First-principles data

crystal	space group	theory	atomic volume [Å³/atom]
BaSrF4	P4mm	r2SCAN+rVV10	16.3
AgTcCl₆	#148	r2SCAN+rVV10	22.3
Lu₃Pd₃Tl₂Ga	#38	DFT-r2SCAN	20.4
GeSbAs2Te	P1	vdW-DF3-opt2	25.8